First-principles data

| Crystal | Space group | Functional | Result |
|---|---|---|---|
| Nb2 Os3 Rh6 Ta1 | C2/m | PET-OMAD-S (machine-learned potential) | polycrystalline shear modulus in the Voigt-Reuss-Hill approximation 159.1 GPa; aggregate Young's modulus Y (VRH) 400.3 GPa; highest Gamma-point phonon wavenumber of the calculated cell 224.6 cm⁻¹; mixing energy relative to TaOsRh2 and NbOsRh2 in the P4/mmm structure 0.215 meV per atom; polycrystalline Poisson's ratio ν (Hill average) 0.258; v_L (polycrystal) 5.701 km/s |
| Ag1 Cd1 Li1 S4 Si1 | I-4 | MACE-MPA-0 (machine-learned potential) | polycrystalline shear modulus in the Voigt-Reuss-Hill approximation 17.39 GPa; aggregate Young's modulus Y (VRH) 46.18 GPa; elastic stiffness constant C11 63.26 GPa; elastic stiffness constant C12 42.20 GPa; elastic stiffness constant C13 34.71 GPa; elastic stiffness constant C33 55.42 GPa |
| Ir1 V5 | Cmmm | SevenNet-0 (machine-learned potential) | polycrystalline shear modulus in the Voigt-Reuss-Hill approximation 47.14 GPa; aggregate Young's modulus Y (VRH) 132.9 GPa; polycrystalline Poisson's ratio ν (Hill average) 0.409; v_L (polycrystal) 5.810 km/s; transverse sound velocity v_t of the polycrystalline aggregate 2.276 km/s; Θ_D (elastic) 321.9 K |
| Cu1 Ru1 Sn1 Ti1 | I-4m2 | PET-OMAD-S (machine-learned potential) | polycrystalline shear modulus in the Voigt-Reuss-Hill approximation 37.94 GPa; aggregate Young's modulus Y (VRH) 105.8 GPa; elastic stiffness constant C11 206.9 GPa; elastic stiffness constant C12 133.9 GPa; elastic stiffness constant C13 159.5 GPa; elastic stiffness constant C33 194.4 GPa |
| Hf3ZrO | Pm-3m | MACE-MPA-0 (machine-learned potential) | polycrystalline shear modulus in the Voigt-Reuss-Hill approximation 52.79 GPa; aggregate Young's modulus Y (VRH) 138.7 GPa; elastic stiffness constant C11 156.4 GPa; elastic stiffness constant C12 107.3 GPa; elastic stiffness constant C44 87.62 GPa; polycrystalline Poisson's ratio ν (Hill average) 0.313 |
| eta-Ti3N2 | - | MACE-MPA-0 (machine-learned potential) | polycrystalline shear modulus in the Voigt-Reuss-Hill approximation 74.97 GPa; aggregate Young's modulus Y (VRH) 199.9 GPa; elastic stiffness constant C11 406.0 GPa; elastic stiffness constant C12 90.95 GPa; elastic stiffness constant C13 101.8 GPa; elastic stiffness constant C33 397.8 GPa |
| C1 N1 Ta2 Ti2 | P-3m1 | PET-MAD-S 1.6 (machine-learned potential) | polycrystalline shear modulus in the Voigt-Reuss-Hill approximation 105.4 GPa; aggregate Young's modulus Y (VRH) 269.8 GPa; elastic stiffness constant C11 379.3 GPa; elastic stiffness constant C12 105.0 GPa; elastic stiffness constant C13 115.8 GPa; elastic stiffness constant C33 404.5 GPa |
| Ba3STe2 | P-3m1 | PET-OMat-S (machine-learned potential) | polycrystalline shear modulus in the Voigt-Reuss-Hill approximation 17.81 GPa; aggregate Young's modulus Y (VRH) 44.95 GPa; elastic stiffness constant C11 52.80 GPa; elastic stiffness constant C12 18.07 GPa; elastic stiffness constant C13 23.20 GPa; elastic stiffness constant C33 48.92 GPa |
| C1 Cu1 La2 Ru1 | P4/mmm | SevenNet-0 (machine-learned potential) | polycrystalline shear modulus in the Voigt-Reuss-Hill approximation 13.92 GPa; aggregate Young's modulus Y (VRH) 39.61 GPa; elastic stiffness constant C11 121.2 GPa; elastic stiffness constant C12 54.33 GPa; elastic stiffness constant C13 46.47 GPa; elastic stiffness constant C33 267.6 GPa |
| Al2 In2 Sb5 Tl1 | Imm2 | GGA-PBEsol | polycrystalline shear modulus in the Voigt-Reuss-Hill approximation 22.44 GPa; aggregate Young's modulus Y (VRH) 57.71 GPa; polycrystalline Poisson's ratio ν (Hill average) 0.286; v_L (polycrystal) 3.663 km/s; transverse sound velocity v_t of the polycrystalline aggregate 2.007 km/s; Θ_D (elastic) 208.4 K |
| C2 N1 O3 Y6 | C2/m | SevenNet-0 (machine-learned potential) | polycrystalline shear modulus in the Voigt-Reuss-Hill approximation 59.93 GPa; aggregate Young's modulus Y (VRH) 157.2 GPa; highest Gamma-point phonon wavenumber of the calculated cell 475.1 cm⁻¹; mixing energy relative to Y2NO and Y2CO in the R-3m structure -33.19 meV per atom; polycrystalline Poisson's ratio ν (Hill average) 0.312; v_L (polycrystal) 6.220 km/s |
| Ir2 Nb1 Zr2 | Immm | r²SCAN | polycrystalline shear modulus in the Voigt-Reuss-Hill approximation 48.95 GPa; aggregate Young's modulus Y (VRH) 135.2 GPa; polycrystalline Poisson's ratio ν (Hill average) 0.381; v_L (polycrystal) 4.717 km/s; transverse sound velocity v_t of the polycrystalline aggregate 2.070 km/s; Θ_D (elastic) 259.9 K |
| Al2 Ga2 P3 Sb1 | R3m | GGA-PBEsol | polycrystalline shear modulus in the Voigt-Reuss-Hill approximation 39.56 GPa; aggregate Young's modulus Y (VRH) 100.3 GPa; elastic stiffness constant C11 128.2 GPa; elastic stiffness constant C12 45.54 GPa; elastic stiffness constant C13 38.03 GPa; elastic stiffness constant C33 150.1 GPa |
| Hg8 S6 Se1 Te1 | R3m | PET-OMat-S (machine-learned potential) | polycrystalline shear modulus in the Voigt-Reuss-Hill approximation 14.94 GPa; aggregate Young's modulus Y (VRH) 40.34 GPa; elastic stiffness constant C11 68.00 GPa; elastic stiffness constant C12 33.19 GPa; elastic stiffness constant C13 30.84 GPa; elastic stiffness constant C33 77.82 GPa |
| LaCuGe2Si | I4mm | MACE-MPA-0 (machine-learned potential) | polycrystalline shear modulus in the Voigt-Reuss-Hill approximation 25.28 GPa; aggregate Young's modulus Y (VRH) 68.59 GPa; elastic stiffness constant C11 97.64 GPa; elastic stiffness constant C12 74.23 GPa; elastic stiffness constant C13 66.09 GPa; elastic stiffness constant C33 108.7 GPa |
| Al3 As4 Ga1 In2 Sb2 | Cm | MACE-MPA-0 (machine-learned potential) | polycrystalline shear modulus in the Voigt-Reuss-Hill approximation 23.99 GPa; aggregate Young's modulus Y (VRH) 62.62 GPa; highest Gamma-point phonon wavenumber of the calculated cell 332.2 cm⁻¹; mixing energy relative to InGa2As2Sb and InAl2As2Sb in the Cm structure 0.707 meV per atom; polycrystalline Poisson's ratio ν (Hill average) 0.305; calculated Vickers hardness (empirical relation) 3.622 GPa |